Simulation summary

Calculations on AgSn (Pm$\bar{3}$m, #221) with r2SCAN meta-GGA yield a mean atomic volume of 22.1 A^3/atom.